Calculated properties

## ferruccite (sodium tetrafluoroborate)
PBEsol results
remark: doubtful
directionally averaged hole effective mass (harmonic mean): 6.296 m_0